DFT results

| Formula | Space group | Theory | Result |
|---|---|---|---|
| MgTa2Ir3Sb3 | Cc | r2SCAN + spin-orbit coupling | spin-orbit-induced spin splitting in the valence band 93 meV; conduction-band spin splitting 0.00 meV; linear spin-splitting coefficient of the conduction band 0.14 eV Å |
| C2MoNp | Pnma, No. 62 | r2SCAN | occupied C 2p band center relative to the Fermi level -3.49 eV |
| GaGe2PdSr | I-4m2, No. 119 | r2SCAN | electric field gradient V_zz at Sr 0.35 ×10²¹ V/m²; strontium electric field gradient (EFG) asymmetry parameter 0.00; magnitude of C_Q(Sr) 2.55 MHz; highest nuclear quadrupole resonance frequency of strontium 0.425 MHz; electric field gradient V_zz at Pd -3.36 ×10²¹ V/m²; palladium electric field gradient (EFG) asymmetry parameter 0.00 |
| C16H12N2 | P21/c, No. 14 | r2SCAN+rVV10 | electron effective mass m_n* (density of states) 7.5 m_e; N_C (300 K) 5.2e+20 per cm³; splitting between the lowest and second-lowest conduction bands 0.00 eV; hole eff. mass 6.4 m_e; hole DOS mass m_dh 8.2 m_e; effective density of states for holes at T = 300 K 5.8e+20 per cm³ |